Mg2HgZn2Se5 (I-4m2), (100) surface, slab thickness = 8.3 Å; SOGGA (remark: doubtful: it includes the strain energy of another functional's geometry); specific surface energy: 0.39 J/m²
Zr3PtCu2Al3 (P-62m), (10-10) surface, slab thickness = 22.7 Å; PBEsol; specific surface energy: 2.29 J/m²
AgGa4Al3 (C2/m), (010) surface, slab thickness = 5.8 Å; r2SCAN (remark: doubtful: the cells may differ in a second way, such as a distortion that only some of them made, so their differences needn't come from the stated change); specific surface energy: 0.65 J/m²
LaTlSSe (R3m), (11-20) surface, 10.7 Å film; PBEsol; specific surface energy: 0.63 J/m²
Ba2ZnSn (P21/m), (010) surface, slab thickness = 12.0 Å; r2SCAN+SOC (remark: doubtful: it includes the strain energy of another functional's geometry); specific surface energy: 0.57 J/m²
FePd2Zn (P4/mmm), (110) surface, slab thickness = 7.8 Å; HSE06 (remark: doubtful: it includes the strain energy of another functional's geometry); specific surface energy: 1.37 J/m²
LaAgCu (C2/m), (001) surface, 11.5 Å film; r2SCAN+SOC (remark: doubtful: it includes the strain energy of another functional's geometry); specific surface energy: 0.95 J/m²
Rh3GeBi2 (Cmc21), (010) surface, 10.1 Å film; r2SCAN (remark: doubtful: the cell, or its vacuum, may be too small for this result); specific surface energy: 0.95 J/m²
Gd2BiO2 (I4/mmm), (100) surface, 5.8 Å film; PBEsol; specific surface energy: 1.00 J/m²
K2Ag2GeSe4 (Fddd), (001) surface, slab thickness = 10.7 Å; PBEsol; specific surface energy: 0.20 J/m²
RuIr (I41/amd), (110) surface, 6.7 Å film; PBEsol; specific surface energy: 3.40 J/m²
YNi2Zn (Pmma), (001) surface, 13.0 Å film; PET-OMat-S (machine-learned potential); specific surface energy: 0.79 J/m²
RbCl2F (P4/mmm), (110) surface, 8.4 Å film; r2SCAN; specific surface energy: 0.12 J/m²
wolframite-type scandium niobate (P2/c), (110) surface, slab thickness = 3.7 Å; GAM (remark: doubtful: it includes the strain energy of another functional's geometry); specific surface energy: 0.95 J/m²
MgTi2C (R-3m), (11-20) surface, 6.1 Å film; PET-MAD-S 1.6 (machine-learned potential); specific surface energy: 2.32 J/m²
LuCo2Ge2 (I4/mmm), (100) surface, 5.8 Å film; PBEsol; specific surface energy: 2.10 J/m²
InVSe2 (P-6m2), (11-20) surface, 4.9 Å film; HSE06 (remark: doubtful: it includes the strain energy of another functional's geometry); specific surface energy: 0.63 J/m²
PdNiCu2 (R-3m), (10-10) surface, slab thickness = 6.7 Å; SevenNet-l3i5 (machine-learned potential); specific surface energy: 1.52 J/m²
RuWO5 (Pmma), (110) surface, slab thickness = 4.0 Å; r2SCAN; specific surface energy: 1.45 J/m²
BaPtZn3 (Cmc21), (010) surface, 12.0 Å film; PBEsol; specific surface energy: 0.64 J/m²
perovskite YVO3 (Pnma), (100) surface, slab thickness = 8.4 Å; HSE06; specific surface energy: 1.40 J/m²
hexagonal ditantalum nitride (P-31m), (11-20) surface, slab thickness = 5.3 Å; HSE06 (remark: doubtful: it includes the strain energy of another functional's geometry); specific surface energy: 3.49 J/m²
KCuTe (P-6m2), (11-20) surface, 15.4 Å film; r2SCAN; specific surface energy: 0.38 J/m²
RuIrCo3 (Imm2), (010) surface, slab thickness = 3.5 Å; HISS (remark: doubtful: it includes the strain energy of another functional's geometry); specific surface energy: 1.60 J/m²
PtAg3 (R-3m), (11-20) surface, slab thickness = 5.6 Å; HSE06 (remark: doubtful: it includes the strain energy of another functional's geometry); specific surface energy: 1.20 J/m²
calcium metaplumbate (Pnma), (001) surface, slab thickness = 5.7 Å; MS0 (remark: doubtful: it includes the strain energy of another functional's geometry); specific surface energy: 0.91 J/m²
Na3BrI2 (I4/mmm), (110) surface, slab thickness = 9.4 Å; BLYP (remark: doubtful: it includes the strain energy of another functional's geometry); specific surface energy: 0.02 J/m²
LiNbO3-type magnesium metastannate, (11-20) surface, slab thickness = 5.3 Å; MACE-MPA-0 (machine-learned potential); specific surface energy: 1.35 J/m²
Nb2W5 (R-3m), (0001) surface, slab thickness = 12.9 Å; r2SCAN+SOC; specific surface energy: 3.67 J/m²
Ta2CN (Cmc21), (110) surface, slab thickness = 4.1 Å; r2SCAN; specific surface energy: 2.81 J/m²
ordered NiGe0.5Si0.5 (Pmc21), (010) surface, slab thickness = 5.6 Å; r2SCAN; specific surface energy: 2.13 J/m²
LaTa2Fe3 (P4/mmm), (110) surface, 10.7 Å film; BEEF-vdW (remark: doubtful: it includes the strain energy of another functional's geometry); specific surface energy: 1.73 J/m²